Simulation summary

With r2SCAN ΔSCF, we obtain for a Zn atom (with a share of the trapped electrons; neighbours O at 1.94, 1.98 and 2.13 Å; nearest metal In at 2.52 Å; 2.7 Å from the defect) at an O vacancy holding one H (charge -1; as H on metal; the missing O was bonded to 1 In, 2 Ga and 1 Zn; nearest metals Ga at 1.8 Å, In at 2.5 Å, Ga at 2.5 Å, Zn at 2.7 Å and Zn at 2.9 Å) in low-density amorphous InGaZnO4 (5.53 g/cm³) (remark: not checked against measurements; a learned potential made the glass; it may ionize in a larger cell; metals trap two of the electrons, and in HSE06 such forms are almost never as stable as charge +1; includes a lasting rearrangement of the glass; without the cell's charged background, about 0.2 eV higher per unit of positive charge) a core-level Zn 2p binding-energy shift (relative to its element's mean in the defect-free film) of -0.45 eV.
With LAK ΔSCF on r2SCAN geometries, we obtain for a Zn atom (neighbours O at 1.96, 2.00 and 2.12 Å; H at 1.57 Å; nearest metal Zn at 2.73 Å; 1.57 Å from the defect) at an O vacancy holding two H (charge 0; as two H on metals; the missing O was bonded to 1 Ga and 3 Zn; nearest metals Zn at 2.0 Å, Zn at 2.1 Å, Ga at 2.6 Å, Zn at 2.8 Å and Zn at 3.3 Å) in amorphous InGaZnO_x (In/Ga/Zn molar ratio 1/3/6) (remark: not checked against measurements; a learned potential made the glass) a core-level Zn 2p binding-energy shift (relative to its element's mean in the defect-free film) of 0.76 eV.
With r2SCAN ΔSCF, we obtain for a Zn atom (neighbours O at 1.97, 1.97, 1.99 and 2.02 Å; nearest metal Zn at 2.89 Å; 3.48 Å from the defect) at an O vacancy (charge +2; the missing O was bonded to 4 Zn; nearest metals Zn at 1.9 Å, Zn at 2.0 Å, Zn at 2.1 Å, Zn at 2.5 Å and Zn at 2.9 Å) in amorphous indium-zinc oxide (1:5 In:Zn) (remark: not checked against measurements; a learned potential made the glass; without the cell's charged background, about 0.2 eV higher per unit of positive charge) a core-level Zn 2p binding-energy shift (relative to its element's mean in the defect-free film) of -0.07 eV.
Calculations on a Zn atom (with a share of the trapped electrons; neighbours O at 1.98, 2.00 and 2.00 Å; nearest metal Ga at 2.33 Å; 4.2 Å from the defect) at interstitial H (charge -1; as a hydroxyl; nearest metals Zn at 2.3 Å, Ga at 2.3 Å, Ga at 2.5 Å, Ga at 3.2 Å and Zn at 3.3 Å) in amorphous gallium-zinc oxide (1:1 Ga:Zn) with LAK ΔSCF on r2SCAN geometries (remark: not checked against measurements; a learned potential made the glass; it may ionize in a larger cell; metals trap two of the electrons, and in HSE06 such forms are almost never as stable as charge +1; includes a lasting rearrangement of the glass; without the cell's charged background, about 0.2 eV higher per unit of positive charge) yield a core-level Zn 2p binding-energy shift (relative to its element's mean in the defect-free film) of -0.64 eV.
Calculations on a Zn atom (neighbours O at 2.00, 2.02, 2.03 and 2.47 Å; H at 1.66 Å; nearest metal Zn at 3.00 Å; 1.66 Å from the defect) at interstitial H (charge -1; as H on metal; nearest metals Zn at 1.7 Å, In at 2.0 Å, Zn at 2.4 Å, Ga at 3.2 Å and In at 3.2 Å) in amorphous InGaZnO_x (In/Ga/Zn molar ratio 4/2/3) with LAK ΔSCF on r2SCAN geometries (remark: not checked against measurements; a learned potential made the glass; usually not the lowest form at this charge; without the cell's charged background, about 0.2 eV higher per unit of positive charge) yield a core-level Zn 2p binding-energy shift (relative to its element's mean in the defect-free film) of -0.19 eV.
With HSE06 ΔSCF on r2SCAN geometries, we obtain for a Zn atom (neighbours O at 1.87, 1.93 and 1.96 Å; nearest metal Zn at 3.13 Å; 2.93 Å from the defect) at interstitial H (charge +1; as a hydroxyl; nearest metals Zn at 2.3 Å, Ga at 2.4 Å, Zn at 2.9 Å, Zn at 3.0 Å and In at 3.0 Å) in amorphous In-Ga-Zn oxide (In:Ga:Zn = 2:1:1) (remark: not checked against measurements; a learned potential made the glass; the structure isn't a minimum in HSE06; without the cell's charged background, about 0.2 eV higher per unit of positive charge) a core-level Zn 2p binding-energy shift (relative to its element's mean in the defect-free film) of 0.72 eV.
With LAK ΔSCF on r2SCAN geometries, we obtain for a Zn atom (neighbours O at 1.93, 1.98 and 2.01 Å; H at 1.68 Å; nearest metal In at 2.98 Å; 1.68 Å from the defect) at interstitial H (charge -1; as H on metal; nearest metals Zn at 1.7 Å, In at 1.9 Å, Ga at 2.4 Å, Zn at 3.2 Å and In at 3.3 Å) in amorphous In-Ga-Zn oxide (In:Ga:Zn = 3:1:2) (remark: not checked against measurements; a learned potential made the glass; usually not the lowest form at this charge; without the cell's charged background, about 0.2 eV higher per unit of positive charge) a core-level Zn 2p binding-energy shift (relative to its element's mean in the defect-free film) of -0.04 eV.
Calculations on Pb on Zn's site in wurtzite ZnO (P63mc) (charge +2, atom: Zn with 4 O at 1.93 to 2.07 Å, 3.3 Å from the defect) with r2SCAN ΔSCF (remark: such values missed their lab check, which had only other elements) yield a core-level Zn 2p binding-energy shift (relative to the perfect crystal) of 0.96 eV, an initial-state part of the Zn 2p shift (relative to the perfect crystal) of 1.05 eV and a final-state (screening) part of the Zn 2p shift (relative to the perfect crystal) of -0.09 eV.
With HSE06 ΔSCF on r2SCAN geometries, we obtain for a Zn atom (neighbours O at 1.92, 1.94 and 2.01 Å; H at 1.67 Å; nearest metal Zn at 2.98 Å; 1.67 Å from the defect) at interstitial H (charge -1; as H on metal; nearest metals Zn at 1.7 Å, Ga at 1.9 Å, Zn at 2.6 Å, Ga at 2.9 Å and In at 3.0 Å) in amorphous InGaZnO_x (In/Ga/Zn molar ratio 1/2/1) (remark: not checked against measurements; a learned potential made the glass; usually not the lowest form at this charge; includes a lasting rearrangement of the glass; without the cell's charged background, about 0.2 eV higher per unit of positive charge) a core-level Zn 2p binding-energy shift (relative to its element's mean in the defect-free film) of -0.36 eV.
Calculations on a Zn atom (with a share of the trapped electrons; neighbours O at 1.95, 1.98 and 2.08 Å; nearest metal Ga at 2.40 Å; 4.55 Å from the defect) at interstitial H (charge -1; as a hydroxyl; nearest metals Zn at 2.2 Å, Ga at 2.3 Å, Zn at 2.5 Å, Zn at 2.6 Å and Zn at 2.7 Å) in amorphous gallium-zinc oxide (1:5 Ga:Zn) with LAK ΔSCF on r2SCAN geometries (remark: not checked against measurements; a learned potential made the glass; metals trap two of the electrons, and in HSE06 such forms are almost never as stable as charge +1; includes a lasting rearrangement of the glass; without the cell's charged background, about 0.2 eV higher per unit of positive charge) yield a core-level Zn 2p binding-energy shift (relative to its element's mean in the defect-free film) of -0.17 eV.
Calculations on a Zn atom (bonded to 1 H at 1.69 Å and 3 O at 1.92 to 1.98 Å; bonded to the added H; 1.4 Å into the amorphous InGaZn4O7 from the interface) at an O vacancy with added 2 H (charge +2; 1.4 Å into the amorphous Al2O3 from the interface) in a stack of amorphous Al2O3 on amorphous InGaZn4O7 with PBEsol ΔSCF on HSE06 geometries (remark: atoms' shifts narrowly missed their lab check; one small model of the interface; includes a wider rearrangement of the stack) yield a core-level Zn 2p binding-energy shift (relative to the mean line inside the amorphous InGaZn4O7 without the defect) of 0.75 eV, an initial-state part of the Zn 2p shift (relative to the mean line inside the amorphous InGaZn4O7 without the defect) of 0.97 eV and a final-state (screening) part of the Zn 2p shift (relative to the mean line inside the amorphous InGaZn4O7 without the defect) of -0.22 eV.
Calculations on a Zn atom (with a share of the trapped electrons; neighbours O at 2.04, 2.04 and 2.07 Å; nearest metal Zn at 2.43 Å; 3.61 Å from the defect) at interstitial H (charge -1; as a hydroxyl; nearest metals Zn at 2.3 Å, Zn at 2.4 Å, Zn at 2.5 Å, In at 2.5 Å and Zn at 2.7 Å) in amorphous InGaZnO_x (In/Ga/Zn molar ratio 2/1/3) with r2SCAN ΔSCF (remark: not checked against measurements; a learned potential made the glass; it may ionize in a larger cell; metals trap two of the electrons, and in HSE06 such forms are almost never as stable as charge +1; includes a lasting rearrangement of the glass; without the cell's charged background, about 0.2 eV higher per unit of positive charge) yield a core-level Zn 2p binding-energy shift (relative to its element's mean in the defect-free film) of -0.40 eV.